crystal & case & theory & remark & result \\
\hline
low-density a-InGaZnO$_4$ (ρ = 4.75 g/cm³) & Ga atom (bonded to 4 O; 3.10 Å from the defect) at interstitial H (charge -1; as a hydroxyl; nearest metals Zn at 2.4 Å, In at 2.5 Å, Zn at 2.5 Å, Zn at 2.9 Å and Ga at 3.1 Å) & DFT-r2SCAN & such values missed their lab check; a learned potential made the glass; metals trap two of the electrons, and in HSE06 such forms are almost never as stable as charge +1 & ⁷¹Ga quadrupolar coupling constant C_Q -22.4 MHz; asymmetry parameter η of the electric field gradient tensor 0.22 \\
amorphous oxide with a metal composition of In:Ga:Zn = 1:3:6 & Ga atom (neighbours O at 1.85, 1.86 and 1.91 Å; H at 1.54 Å; nearest metal Zn at 3.01 Å; 1.54 Å from the defect) at an O vacancy holding one H (charge -1; as H on metal; the missing O was bonded to 1 In, 1 Ga and 1 Zn; nearest metals Ga at 2.1 Å, Zn at 2.3 Å, Zn at 3.1 Å, In at 3.4 Å and Zn at 3.5 Å) & LAK on r2SCAN geometries & such values missed their lab check; a learned potential made the glass; it may ionize in a larger cell; metals trap two of the electrons, and in HSE06 such forms are almost never as stable as charge +1 & ⁷¹Ga quadrupolar coupling constant C_Q -27.8 MHz; asymmetry parameter η of the electric field gradient tensor 0.60 \\
amorphous oxide with a metal composition of In:Ga:Zn = 1:1:2 & Ga atom (bonded to 4 O; 3.05 Å from the defect) at an O vacancy (charge +2; the missing O was bonded to 1 In and 2 Ga; nearest metals In at 2.2 Å, Ga at 3.0 Å, Ga at 3.0 Å, Zn at 3.1 Å and Ga at 3.4 Å) & DFT-r2SCAN & such values missed their lab check; a learned potential made the glass; the sign means little, as η is near 1 & ⁷¹Ga quadrupolar coupling constant C_Q -20.4 MHz; asymmetry parameter η of the electric field gradient tensor 0.95 \\
amorphous InGaO_x (In/Ga = 3/1) & Ga atom (bonded to 5 O; 3.51 Å from the defect) at interstitial H (charge -1; as a hydroxyl; nearest metals In at 2.6 Å, Ga at 2.6 Å, In at 2.8 Å, In at 2.8 Å and In at 3.1 Å) & LAK on r2SCAN geometries & such values missed their lab check; a learned potential made the glass; it may ionize in a larger cell; metals trap two of the electrons, and in HSE06 such forms are almost never as stable as charge +1; includes a lasting rearrangement of the glass & ⁷¹Ga quadrupolar coupling constant C_Q 7.8 MHz \\